First-principles data

formula, space group, case, theory, remark, surface energy γ [J m⁻²]
Sc3C, R-3m, "(11-20) surface, 8.2 Å film", r2SCAN+rVV10, doubtful: it includes the strain energy of another functional's geometry, 1.73